Simulation summary

| Crystal | Space group | Case | Functional | Remark | Result |
|---|---|---|---|---|---|
| diamond cubic Si | Fd-3m | N on Si's site next to interstitial O, charge -1, C1 symmetry, local vibrational mode: the 2nd highest of 4 | DFT-r2SCAN | - | fractional contribution of the defect's nitrogen atom to the kinetic energy of the mode 0.77; kinetic energy fraction of the mode localized on a Si neighbor at 1.62 Å from the defect O 0.12; kinetic energy fraction of the mode localized on a Si neighbor at 1.80 Å from the defect N 0.09; angular deviation from ⟨110⟩ of the motion of the nitrogen atom in the defect 3 degrees |
| monoclinic HfO₂ | - | In–N complex (InHf–NO), charge +4, at a 3-fold site of O, C1 symmetry, local vibrational mode: the highest of 3, mainly a stretch of O-N | DFT-r2SCAN | the structure may be metastable in r2SCAN | fractional contribution of the defect's nitrogen atom to the kinetic energy of the mode 0.57; modal KE fraction (O neighbour, 1.25 Å from defect N) 0.41 |
| 4H-SiC | P63mc | interstitial N next to interstitial N, 4H polytype, charge 0, C1 symmetry, local vibrational mode: the 5th highest of 5 found about its light atoms, in a phonon gap | DFT-r2SCAN | - | kinetic energy fraction of the mode localized on a Si neighbor at 1.66 Å from the defect N 0.17; kinetic energy fraction of the mode localized on a C neighbor at 1.43 Å from the defect N 0.15; squared amplitude of the normalized mass-weighted eigenvector on a C atom close to the defect 0.12; fractional contribution to the mode's kinetic energy from the defect nitrogen atom whose nearest carbon neighbour is closer 0.10; kinetic energy fraction of the mode localized on a Si neighbor at 1.65 Å from the defect N 0.08; kinetic energy fraction of the mode localized on a C neighbor at 1.46 Å from the defect N 0.05 |
| monoclinic ZrO2 | P21/c | C on O's site next to Mg on Zr's site, charge +4, at a 3-fold site of O, C1 symmetry, local vibrational mode: the 2nd highest of 3 | DFT-r2SCAN | - | fractional contribution of the defect's carbon atom to the kinetic energy of the mode 0.70; modal KE fraction (O neighbour, 1.27 Å from defect C) 0.13; modal KE fraction (O neighbour, 1.31 Å from defect C) 0.09; modal KE fraction (O neighbour, 1.26 Å from defect C) 0.07 |
| alpha-quartz SiO₂ | - | H–O complex (Hᵢ–Oᵢ), charge +1, C1 symmetry, local vibrational mode: the 3rd highest of 3, mainly a stretch of O-O, in a phonon gap | DFT-r2SCAN | may lie within the host's longitudinal optical band | modal KE fraction (O neighbor, 1.46 Å from defect O) 0.52; fractional contribution of the defect's oxygen atom to the kinetic energy of the mode 0.44; angle of the mode eigenvector to the crystallographic c axis at the defect's oxygen atom 64 degrees |
| wurtzite GaN | P63mc | Li on Ga's site next to Sn on Ga's site, charge 0, C1 symmetry, local vibrational mode: the 4th highest of 5, in a phonon gap | DFT-r2SCAN | - | fractional contribution of the defect's lithium atom to the kinetic energy of the mode 0.32; modal KE fraction (N neighbour, 1.99 Å from defect Li) 0.22; fraction of the mode's kinetic energy on a nearby Ga atom (larger contribution of 2 such atoms) 0.08; squared amplitude of the normalized mass-weighted eigenvector on a nearby Ga atom (smaller value of 2 such atoms) 0.07; modal KE fraction (N neighbour, 1.98 Å from defect Li) 0.06; modal KE fraction (N neighbour, 2.19 Å from defect Li) 0.04 |
| beta-Si₃N₄ | P6₃/m | Hf–Mg complex (HfSi–MgSi), charge -1, C1 but nearly Cs symmetry, local vibrational mode: the highest of 2, mostly of atoms other than the defect's Mg | DFT-r2SCAN | - | mode kinetic energy fraction on N at 1.90 Å from the defect Mg atom (higher value of 2 such neighbors) 0.47; mode kinetic energy fraction on N at 1.90 Å from the defect Mg atom (lower value of 2 such neighbors) 0.28 |